compound  space group  system  functional  remark  mean density of states in a window of roughly ±0.4 eV centred on E_F [states/eV per atom]
Ag5O6Pb2  P-31m  neutral N interstitial defect, 26-atom simulation cell  r²SCAN  -  0.141
alpha-PtTi  -  neutral Pt vacancy, 32-atom simulation cell  rev-vdW-DF2  -  1.015
Sc4C3N  Pm-3m  neutral C vacancy, 32-atom cell  PBE  -  0.533
palladium diselenide  Pa-3  Sb-on-Se substitution, 3.12% Sb substitution  PBEsol  -  0.559
Ni2Se2Tl  I4/mmm  Cl-on-Se substitution, 1 out of 10  PBEsol  -  0.686
potarite (PdHg)  P4/mmm  Ga substituting for Hg, 1 in 16  SCAN  -  0.300
SrGaAl2As  P3m1  Si substituting for Ga, 1 in 6  r²SCAN  -  0.210
eta2-AlCu  -  Sn-on-Al substitution (next to 6 Al and 6 Cu), 1 out of 15  PBEsol  -  0.211
Si2Sn  I4/mmm  neutral Sn vacancy, 27-atom simulation cell  LDA  doubtful  0.490
Ag6InSn  P4/mmm  -  PBE  doubtful  0.254
ordered MoSe0.5Te1.5  Pm  -  rev-vdW-DF2  -  0.359
TiNbAl6  P4/mmm  Cd substituting for Al (next to 8 Al and 4 Nb), 1 in 24  rev-vdW-DF2  -  0.379
AlB2-type yttrium diboride  P6/mmm  C-on-B substitution, 12.5% C substitution  PBE  -  0.285
infinite-layer CaCuO2  -  In-on-Cu substitution, 1 out of 8  r2SCAN+SOC  -  0.150
Ge2Si2TaTi3  Pmmm  neutral Ti vacancy (site 1 of 3), 32-atom simulation cell  PBE  -  0.633
Ga3Mg  P6_3/mmc  neutral H interstitial defect, 24-atom simulation cell  SCAN  doubtful  0.382
ordered Hf0.5Zr0.5C  Pmmn  neutral Zr vacancy, 32-atom simulation cell  PBEsol  -  0.258
Al2CuS4  -  neutral Al vacancy (4-fold site) in a sheet, 28-atom simulation cell  PBEsol  doubtful  0.557
GePd3Si2TaTi2  Pm  -  LAK  -  0.511
ordered PtS0.4Se1.6  C2/m  -  optB88-vdW  -  0.196
Zr2CS MAX phase  P63/mmc  -  LDA  -  0.231
WMoSi4  P-1  -  PBE  -  0.132
Pt3Ni5Si4  P3m1  Bi substituting for Si (next to 8 Ni and 3 Pt), 8.33% Bi  PBE  -  0.412
AsNbSi  P4/nmm  vanadium-on-Nb substitution, 1 out of 8  r2SCAN+rVV10  -  0.231